DFT results

r2SCAN meta-GGA run on MgGeTeO6 (P-31c) finished: static relative permittivity = 10
r2SCAN+SOC run on ordered Zr0.75Ti0.25S2 (R-3m) (remark: The undoped crystal's own electrons and holes change the coefficient by 10 μV/K or more up to 10¹⁸ per cm³ at 600 K and up to 10¹⁹ at 900 K, and the second set's often at heavier doping and lower temperature too. Those values hang on the gap, and on giving electrons and holes the same relaxation time. r2SCAN usually makes a gap too narrow. HSE06 gives these bands a gap of 1.28 eV) finished: ni(600 K) = 8.8e+16 cm⁻³, ni(900 K) = 2.2e+18 cm⁻³
r2SCAN meta-GGA run on MgS (magnesium monosulfide) (R3m) finished: dominant Raman mode frequency = 325 cm⁻¹, percentage contribution of the strongest mode to the total integrated Raman intensity = 42, Raman scattering efficiency S of the strongest mode = 13 ×10⁻⁹ per cm per sr, Raman scattering efficiency dS/dΩ summed over all modes = 32 ×10⁻⁹ per cm per sr, average electronic dielectric constant = 3.76; vs lab value: MgS (rock salt, Fm-3m): electronic permittivity 5.1
r2SCAN meta-GGA run on CaGeF6 (R-3), absolute temperature 300 K finished: wavenumber below which vibrational modes carry 50% of the heat current = 40 cm⁻¹, wavenumber below which vibrational modes carry 90% of the heat current = 334 cm⁻¹
r2SCAN meta-GGA run on 1T-stannic selenide, Sn 3d, reference: white tin, in space group 141 finished: VBM-referenced binding energy (BE) = 485.28 eV, core-level shift = 0.38 eV, initial-state term of the binding energy shift ΔEB = -0.35 eV, core-hole screening contribution to the binding energy shift = 0.73 eV
r2SCAN+SOC run on AlTa3(PO4)6 (R3), mobile electrons (remark: The electrons are so heavy that they may hop rather than move in bands, which the calculation assumes) finished: S at carrier concentration 1e+18 cm⁻³ and T = 600 K = -763 uV/K, S at carrier concentration 1e+19 cm⁻³ and T = 600 K = -564 uV/K, S at carrier concentration 1e+20 cm⁻³ and T = 600 K = -366 uV/K, S at carrier concentration 1e+21 cm⁻³ and T = 600 K = -167 uV/K
r2SCAN+SOC run on SrAg2V4O12 (P4/nbm), holes (remark: The holes are so heavy that they may hop rather than move in bands, which the calculation assumes) finished: S at carrier concentration 1e+18 cm⁻³ and T = 300 K = 723 uV/K, S at carrier concentration 1e+19 cm⁻³ and T = 300 K = 525 uV/K, S at carrier concentration 1e+20 cm⁻³ and T = 300 K = 329 uV/K, S at carrier concentration 1e+21 cm⁻³ and T = 300 K = 142 uV/K
r2SCAN meta-GGA run on Tb2OS2 (P2_1/c) finished: vibrational free energy at 50 K = 42 meV atom⁻¹, vibrational free energy at 100 K = 39 meV atom⁻¹, vibrational free energy at 200 K = 23 meV atom⁻¹, vibrational free energy at 298 K = -2 meV atom⁻¹, vibrational free energy at 600 K = -119 meV atom⁻¹, vibrational free energy at 1000 K = -334 meV atom⁻¹